Computed values

[r²SCAN+U] Tutton salt Cs2Fe(SO4)2·6H2O, (10-2) facet, outermost layer a half layer of H, subsurface a half layer of H and H: empty surface states below conduction bottom = 0.27 eV, tensile surface stress averaged over directions = 0.4 N/m
[r2SCAN] cubic Li2O (space group Fm-3m), (110) facet, outermost layer Li2O, subsurface Li2O: empty surface states below conduction bottom = 1.71 eV, tensile surface stress averaged over directions = 0.5 N/m
[r²SCAN+rVV10] orthorhombic PbSnS3 (space group Pnma), (101) facet, outermost layer Pb, subsurface a half layer of S, S, PbS and Sn: empty surface states below conduction bottom = 0.29 eV, tensile surface stress averaged over directions = 0.3 N/m
[r2SCAN] Na4OI2 (space group I4/mmm), (100) surface, ending in Na4OI2 over Na4OI2: empty surface states below conduction bottom = 0.24 eV, tensile surface stress averaged over directions = 0.5 N/m
[r2SCAN] Li3AlH6 (space group R-3), (11-20) surface, ending in half a plane of Li over 2 H: empty surface states below conduction bottom = 0.41 eV, tensile surface stress averaged over directions = -0.1 N/m
[r²SCAN+rVV10] triclinic CuSb2F12 (space group P-1), (010) facet, outermost layer a half layer of Cu, subsurface 6 F: empty surface states below conduction bottom = 0.11 eV, tensile surface stress averaged over directions = -0.4 N/m
[r2SCAN] chalcopyrite BeSnAs2 (space group I-42d), (110) surface, ending in As over BeSn: empty surface states below conduction bottom = 0.42 eV, tensile surface stress averaged over directions = 0.5 N/m
[r2SCAN] GaAlP2 (space group R3m), (11-20) surface, ending in GaAlP2 over GaAlP2: empty surface states below conduction bottom = 0.42 eV, tensile surface stress averaged over directions = 0.6 N/m
[r²SCAN+U] tetragonal MgNiO2 (space group I4_1/amd), (001) facet, outermost layer MgNiO2, subsurface MgNiO2: empty surface states below conduction bottom = 0.55 eV, tensile surface stress averaged over directions = 3.6 N/m
[r2SCAN] trigonal CaZn2N2 (space group P-3m1), (01-11) facet, outermost layer N, subsurface CaZn2: empty surface states below conduction bottom = 0.49 eV, tensile surface stress averaged over directions = 0.8 N/m
[r2SCAN] BaCoOS (space group Cmcm), (100) surface, ending in BaCoOS over BaCoOS: empty surface states below conduction bottom = 0.50 eV, tensile surface stress averaged over directions = -0.6 N/m
[r²SCAN+U] CrAsO4 (space group Pnma), (010) surface, ending in half a plane of Cr over O: empty surface states below conduction bottom = 0.55 eV, tensile surface stress averaged over directions = -0.9 N/m
[r²SCAN+U] spherocobaltite (CoCO3), (10-10) facet, outermost layer O, subsurface CoCO: empty surface states below conduction bottom = 0.26 eV, tensile surface stress averaged over directions = 0.2 N/m
[r2SCAN] tetragonal SrCu2(BO3)2 (space group I-42m), (001) facet, outermost layer a half layer of Sr, subsurface CuO: empty surface states below conduction bottom = 0.14 eV, tensile surface stress averaged over directions = -0.9 N/m
[r²SCAN+U] orthorhombic BaNiF4 (space group Cmc2_1), (110) facet, outermost layer F, subsurface Ba: empty surface states below conduction bottom = 0.69 eV, tensile surface stress averaged over directions = 0.4 N/m
[r2SCAN] orthorhombic ZnGeAsP (space group I2_12_12_1), (001) facet, outermost layer a half layer of As, subsurface ZnGe: empty surface states below conduction bottom = 0.53 eV, tensile surface stress averaged over directions = 1.2 N/m
[r2SCAN] orthorhombic Na2ZnS2 (space group Ibam), (110) facet, outermost layer Na, subsurface S: empty surface states below conduction bottom = 0.19 eV, tensile surface stress averaged over directions = 0.2 N/m
[r2SCAN] alpha-Cu2P2O7 (space group C2/c), (110) facet, outermost layer 3 O, subsurface Cu: empty surface states below conduction bottom = 0.67 eV, tensile surface stress averaged over directions = 2.2 N/m
[r²SCAN+U] Sr2FeO3F (space group P4/nmm), (100) surface, ending in Sr2FeO3F over Sr2FeO3F: empty surface states below conduction bottom = 0.20 eV, tensile surface stress averaged over directions = 1.2 N/m
[r2SCAN] monoclinic CuAlTeS (space group Cc), (010) facet, outermost layer Al, subsurface TeS: empty surface states below conduction bottom = 0.43 eV, tensile surface stress averaged over directions = 0.4 N/m
[r2SCAN] monoclinic CaMg5Se6 (space group C2/m), (10-1) facet, outermost layer Se, subsurface CaMg5Se4: empty surface states below conduction bottom = 0.14 eV, tensile surface stress averaged over directions = 1.4 N/m
[r2SCAN] monoclinic Bi2(SO4)(TeO3)2 (space group C2/c), (100) facet, outermost layer O, subsurface O and Bi: empty surface states below conduction bottom = 0.42 eV, tensile surface stress averaged over directions = -0.2 N/m
[r²SCAN+U] monoclinic Ba2MnO3 (space group C2/c), (010) facet, outermost layer a half layer of Mn4O2, subsurface 2 O: empty surface states below conduction bottom = 1.13 eV, tensile surface stress averaged over directions = 0.8 N/m
[r2SCAN] triclinic CuWO4 (space group P-1), (01-1) facet, outermost layer O, subsurface Cu: empty surface states below conduction bottom = 0.75 eV, tensile surface stress averaged over directions = 0.7 N/m
[r2SCAN] MgZn2BeO4 (space group I-42m), (101) surface, ending in half a plane of Be over O: empty surface states below conduction bottom = 0.25 eV, tensile surface stress averaged over directions = 0.3 N/m
[r²SCAN+U] monoclinic Ba2Ni3O8 (space group C2/m), (110) facet, outermost layer O, subsurface O and Ba: empty surface states below conduction bottom = 0.36 eV, tensile surface stress averaged over directions = 1.4 N/m
[r2SCAN] Y3ScO6 (space group Cmc21), (100) surface, ending in Y over 2 O: empty surface states below conduction bottom = 1.63 eV, tensile surface stress averaged over directions = 0.4 N/m
[r²SCAN+U] orthorhombic Li2FeBr4 (space group Cmmm), (010) facet, outermost layer a half layer of FeBr2, subsurface Br: empty surface states below conduction bottom = 0.29 eV, tensile surface stress averaged over directions = 0.6 N/m
[r²SCAN+rVV10] tetragonal ordered AlSb0.5P0.5 (space group I-42d), (101) facet, outermost layer a half layer of Al, subsurface Sb: empty surface states below conduction bottom = 0.46 eV, tensile surface stress averaged over directions = 1.6 N/m
[r2SCAN] Y2Cu2O5 (space group Pnma), (010) surface, ending in Y over 2 O: empty surface states below conduction bottom = 0.54 eV, tensile surface stress averaged over directions = 2.7 N/m
[r2SCAN] half-Heusler ScRhTe, (100) facet, outermost layer a half layer of Rh, subsurface ScTe: empty surface states below conduction bottom = 0.37 eV, tensile surface stress averaged over directions = 0.5 N/m
[r²SCAN+rVV10] monoclinic BiIn3S6 (space group P2_1/m), (10-1) facet, outermost layer S, subsurface In and S: empty surface states below conduction bottom = 0.36 eV, tensile surface stress averaged over directions = 0.6 N/m